DFT results

We ran r²SCAN+rVV10 on SrCdClF3 (space group P4/nmm) and found that its volume is 15.9 Å³ per atom.

We ran DFT-r2SCAN on the (001) face of BaV2As2 (space group I4/mmm, tetragonal) and found that its surface energy is 0.71 J/m².